Computed values

When Cu4Ag2PdIn3Sn2 (Pm) (+1% uniaxial strain along [001]) is calculated with GGA-PBEsol, the volume per atom is 19.1 Å³ per atom.

When Rb5AuO2Se (P4/mmm) is calculated with SCAN+rVV10, the volume per atom is 31.7 Å³ per atom.

We ran SevenNet-0 (machine-learned potential) on rhombohedral Zn2Cd5Se2Te5 (R3m) (+2.4% [0001] uniaxial strain) and found that its volume per atom is 32.7 Å³ per atom.

When Mg2AlSi2 (Immm) is calculated with GGA-PBEsol, the volume per atom is 17.9 Å³ per atom.